{"formula": "an extra Ru atom in amorphous AlN", "case": "charge +1, mean over cells", "xc": "DFT (r2SCAN)", "remark": "not checked against measurements; a learned potential made the glass", "overall barrier to travel 10 Å from the most stable position [eV]": 3.31}
{"formula": "Al_i in amorphous Si2N2O", "case": "q = 0 e, averaged over the simulation cells", "xc": "r2SCAN+rVV10 on r2SCAN geometries", "remark": "not checked against measurements; a learned potential made the glass; a saddle is unconfirmed; a lower path may be missing; charge or spin leaves the guest in some cells; the guest binds to a flaw of the glass in some cells", "overall barrier to travel 10 Å from the most stable position [eV]": 4.47}
{"formula": "molybdenum interstitial in methylated silica glass (SiCOH) with two methyls per three silicon atoms", "case": "q = 0 e, averaged over the simulation cells", "xc": "PBEsol on r2SCAN geometries", "remark": "not checked against measurements; the glass is a bond-switching model; a saddle is unconfirmed; an electronic state is unsure", "overall barrier to travel 10 Å from the most stable position [eV]": 2.02}
{"formula": "Al_i in amorphous InGaZnO4", "case": "q = +3 e, averaged over the simulation cells", "xc": "HSE06 on r2SCAN geometries", "remark": "not checked against measurements; a learned potential made the glass; a lower path may be missing", "overall barrier to travel 10 Å from the most stable position [eV]": 3.36}
{"formula": "K interstitial defect in hydrogenated a-C with 36 at.% H", "case": "q = 0 e, averaged over the simulation cells", "xc": "DD-PBE0 on r2SCAN geometries", "remark": "not checked against measurements; the glass is a bond-switching model; charge or spin leaves the guest in some cells", "overall barrier to travel 10 Å from the most stable position [eV]": 1.48}
{"formula": "an extra Cu atom in amorphous TiSi2O6", "case": "charge +1, mean over cells", "xc": "PBEsol on r2SCAN geometries", "remark": "not checked against measurements; a learned potential made the glass", "overall barrier to travel 10 Å from the most stable position [eV]": 0.94}
{"formula": "interstitial Mg in a-SiOₓ with stoichiometry parameter x = 1.5", "case": "q = 0 e, averaged over the simulation cells", "xc": "PBEsol on r2SCAN geometries", "remark": "not checked against measurements; the glass is a bond-switching model; charge or spin leaves the guest in some cells; an electronic state is unsure; a lower path may be missing", "overall barrier to travel 10 Å from the most stable position [eV]": 2.35}
{"formula": "Co_i in a-SiN:H ([H] = 20 at.%)", "case": "q = 0 e, averaged over the simulation cells", "xc": "HSE06 on r2SCAN geometries", "remark": "not checked against measurements; the glass is a bond-switching model", "overall barrier to travel 10 Å from the most stable position [eV]": 2.17}